Computed values

crystal; space group; theory; energy of formation [eV/atom]
SmRh3 intermetallic; P63/mmc; r2SCAN; -0.6
Cs2YbFe(CN)6; Fm-3m; r2SCAN; -0.5